{"formula": "AgGaNb₂S₅", "sg": "P2₁/m, No. 11", "xc": "r²SCAN+rVV10", "volumetric mass density [g/cm³]": 4.89, "energy above the convex hull of competing phases [meV atom⁻¹]": 281, "cohesive energy Ec [eV/atom]": 4.66, "electronic density of states at the Fermi level N(EF) [per eV per atom]": 0.32}
{"formula": "SrSnO2", "sg": "C2/c", "xc": "DFT-r2SCAN", "volume [Å3/atom]": 17.1}
{"formula": "SrTiC", "sg": "Pmmn, No. 59", "xc": "DFT-r2SCAN", "formation energy [eV/atom]": -0.38}
{"formula": "Cu₂HfRuS₅", "sg": "Pnma, No. 62", "xc": "r²SCAN+rVV10", "formation energy [eV/atom]": -0.80}
{"formula": "Zn₃PtO₅", "sg": "P-1, No. 2", "xc": "DFT-r2SCAN", "volumetric mass density [g/cm³]": 6.91, "energy above the convex hull of competing phases [meV atom⁻¹]": 150, "cohesive energy Ec [eV/atom]": 3.87}
{"formula": "ZrFeSb", "sg": "F-43m", "case": "double counting: fixed, bands: r2scan, kelvin: 600", "xc": "r²SCAN+DMFT at 600 K with a fixed double counting", "DMFT magnetic-ion character of the band-edge states (lesser of the two edge values, 0 if there is no gap or a broad band defines it) [%]": 0.00}
{"formula": "Ni6CrO8", "sg": "Fm-3m", "xc": "r²SCAN+U", "remark": "the magnetic order is undecided", "largest atomic magnetic moment [μ_B]": 1.73, "μ0M [T]": 0.16, "magnetic energy difference ΔE = E_other − EFM (lowest-energy other order) [meV per magnetic atom]": -82}
{"formula": "GdIn2O4", "sg": "P21/m", "xc": "DFT-r2SCAN", "theoretical band gap [eV]": 0.00}
{"formula": "SrCaSc₂O₅", "sg": "P2₁, No. 4", "xc": "DFT-r2SCAN", "volume [Å3/atom]": 13.0}
{"formula": "Lu₄FeCo₃C₄", "sg": "P-4m2, No. 115", "xc": "DFT-PBEsol", "B0 [GPa]": 158}
{"formula": "BaVSi₂O₆", "sg": "I4/m, No. 87", "case": "double counting: following, bands: pbesol, kelvin: 600", "xc": "PBEsol+DMFT at 600 K, paramagnetic", "Eg (DMFT, paramagnetic) [eV]": 0.0, "largest screened local moment along one axis from paramagnetic DMFT [μ_B]": 2.44, "largest instantaneous local magnetic moment along one axis from DMFT [μ_B]": 2.67}
{"formula": "arsenic telluride", "sg": "I2₁3, No. 199", "xc": "DFT-r2SCAN", "magnetic moment [μB per atom]": 0.00}
{"formula": "Sr₂TiSiO₆", "sg": "P2₁, No. 4", "xc": "DFT-r2SCAN", "theoretical band gap [eV]": 2.71}
{"formula": "arsenic", "sg": "R-3m, No. 166", "xc": "r²SCAN+rVV10", "volumetric mass density [g/cm³]": 5.20, "energy above the convex hull of competing phases [meV atom⁻¹]": 7, "cohesive energy Ec [eV/atom]": 3.06, "electronic density of states at the Fermi level N(EF) [per eV per atom]": 0.12, "lab value": "As (trigonal, R-3m): density = 5.7 g/cm³ (298 K)"}
{"formula": "AgScMoO₅", "sg": "Pna2₁, No. 33", "xc": "DFT-r2SCAN", "formation energy [eV/atom]": -2.25}
{"formula": "NaCoTaO4", "sg": "Pbcn", "xc": "r²SCAN+U", "magnetic moment [μB per atom]": 0.00}
{"formula": "NaAlTe₂(1 1 0) slab", "sg": "I222, No. 23", "xc": "DFT-r2SCAN", "surface energy σ [J/m2]": 0.10}
{"formula": "Li₃CoFeS₄", "sg": "P1, No. 1", "xc": "DFT-r2SCAN", "largest atomic magnetic moment [μ_B]": 3.53, "μ0M [T]": 0.14, "magnetic energy difference ΔE = E_other − EFM (lowest-energy other order) [meV per magnetic atom]": -243}
{"formula": "Li₅V₃O₆F₂", "sg": "Pmma, No. 51", "xc": "r²SCAN+U", "remark": "the magnetic order is undecided", "magnetic moment [μB per atom]": 0.12}
{"formula": "CoGaAl", "sg": "R3m, No. 160", "xc": "DFT-r2SCAN", "largest atomic magnetic moment [μ_B]": 0.67, "μ0M [T]": 0.14, "spin polarization ratio at the Fermi energy (absolute value) [%]": 1, "magnetic energy difference ΔE = E_other − EFM (lowest-energy other order) [meV per magnetic atom]": 9}
{"formula": "Ca3YAlTi3O12", "sg": "P1", "xc": "B3LYP", "theoretical Eg^dir [eV]": 4.51, "theoretical E_gap with SO coupling [eV]": 4.50, "volumetric mass density [g/cm³]": 4.27, "energy above the convex hull of competing phases [meV atom⁻¹]": 38}
{"formula": "HfMnZn₂", "sg": "P2₁/m, No. 11", "case": "compare: mixture", "xc": "DFT (LDA)", "volume in the local-density approximation [Å3/atom]": 13.96, "E_f (LDA) [eV/atom]": -0.216, "highest LDA on-site magnetic moment [μ_B]": 0.00}
{"formula": "La₄CuTi₂O₁₁", "sg": "P4/mmm, No. 123", "xc": "DFT-HSE06", "theoretical Eg^dir [eV]": 2.92, "volumetric mass density [g/cm³]": 5.70, "energy above the convex hull of competing phases [meV atom⁻¹]": 159}
{"formula": "Ba2HgF6", "sg": "Cmce", "xc": "DFT-r2SCAN", "magnetic moment [μB per atom]": 0.00}